DFT results

We ran PET-OMAD-S (machine-learned potential) on Mg$_2$Ni$_3$O$_8$ (P6$_3$mc) and found that its volume per atom is 9.8 Å³/atom.